With HISS, we obtain for a Sn substitutional complexed with a F interstitial in Si (silicon) (net spin 0 μB at charge +1 and 1 μB at charge 0, in a metastable form at charge +1) (remark: it has rearranged away from the named sites; one charge is never the lowest (negative U); the pair isn't bound at some charges; this method missed its lab check) a charge-state transition level (+/0) referenced to the VBM of 1.25 eV and a charge-state transition level (+/0) under the CBM of 0.17 eV.

Calculations on C on the Si site complexed with a F atom occupying a C lattice site in 4H-silicon carbide (on the hexagonal site of Si and the quasi-cubic site of C, net spin 0 μB at charge +1 and 1 μB at charge 0) with DD-r2SCAN (remark: may be a broken-symmetry spin state) yield a charge-state transition level (+/0) referenced to the VBM of 2.14 eV and a charge-state transition level (+/0) under the CBM of 1.36 eV.